DFT results

formula	space group	functional	remark	formation enthalpy [eV/atom]
Ti3Zn	Pm-3m	PET-OMat-S (machine-learned potential)	-	-0.12
Hf2SiN4	Cc	MACE-MPA-0 (machine-learned potential)	-	-1.37
Sr2PbTiO6	P4/mmm	LDA	doubtful: it includes the strain energy of another functional's geometry	-2.70
ordered PbS$_{0.5}$Se$_{0.5}$	C2/m, no. 12	PBE	doubtful: it includes the strain energy of another functional's geometry	-0.55